Simulation summary

Q: What does RPBE//rev-vdW-DF2 give for the reaction TiF4* + Si* → TiF3* + SiF* on Si/Ti-terminated Ti5Si3(0001) (remark: the program warned about an electronic state; a lower path, on which other bonds change too, may exist)?
A: The activation barrier from the separately adsorbed reactants is 1.29 eV.

Q: What does optB88-vdW//rev-vdW-DF2 give for the reaction CH₂CH(O)CCH* + O* → CHCCH(CH)O* + OH* on the Ir(100) surface (remark: the same calculation in rev-vdW-DF2 missed its lab check)?
A: The activation barrier from the separately adsorbed reactants is 1.14 eV.

Task: estimate the r2SCAN+rVV10//rev-vdW-DF2 result for H₂O* + F* → HF* + OH* over Mo(321) at an F precoverage of 10.8 per nm² (1.11 nm² cell) (remark: the same calculation in rev-vdW-DF2 missed its lab check on clean surfaces' barriers).
Answer: activation barrier from the separately adsorbed reactants 0.39 eV and reverse activation barrier from the separately adsorbed products 0.40 eV

Task: estimate the r2SCAN+rVV10//rev-vdW-DF2 result for the reaction Ni(dmap)2* + H* → Ni(dmap)* + Hdmap* on Al-terminated Ni2Al3(10-11) (Hdmap: 1-dimethylamino-2-propanol, dmap: 1-dimethylamino-2-propoxide) (remark: the same calculation in rev-vdW-DF2 missed its lab check; the barrier may be far too high, as the path may not begin at the reactant's lowest pose; an earlier saddle may be higher).
Answer: activation barrier from the separately adsorbed reactants 2.07 eV

Task: estimate the optB88-vdW//rev-vdW-DF2 result for the reaction Al(CH3)* + H* → Al* + CH4* on Al/Cu-terminated θ-CuAl2(101) (remark: the same calculation in rev-vdW-DF2 missed its lab check).
Answer: activation barrier from the separately adsorbed reactants 1.69 eV

Task: estimate the RPBE//rev-vdW-DF2 result for the reaction Ni(Me-amd)2* + H* → Ni(Me-amd)* + HMe-amd* on Al/Ni-terminated NiAl(110) precovered with 11.0 H per nm² (1.64 nm² cell, HMe-amd: N,N'-dimethylacetamidine, Me-amd: N,N'-dimethylacetamidinate) (remark: the barrier may be far too high, as the path may not begin at the reactant's lowest pose; the surface itself rearranges; the layer rearranges into a higher form than its reference, and a lower one may exist; the path's real top is probably higher; the barrier may be too low, as DFT didn't follow the whole path; a lower path may have been missed; only an estimate, as no saddle converged).
Answer: activation barrier from the separately adsorbed reactants 2.01 eV

Q: What does optB88-vdW//rev-vdW-DF2 give for the reaction CH₂CHO* + O* → CH₂CO* + OH* on the Pt(111) surface (remark: the same calculation in rev-vdW-DF2 missed its lab check)?
A: The activation barrier from the separately adsorbed reactants is 1.19 eV.

Task: estimate the rev-vdW-DF2 result for the reaction Mo(N(CH3)2)4* + H* → Mo(N(CH3)2)3* + HN(CH3)2* on Si-terminated Mo5Si3(110) (remark: this method missed its lab check; a lower path, on which other bonds change too, may exist; a much lower path may exist).
Answer: activation barrier from the separately adsorbed reactants 1.98 eV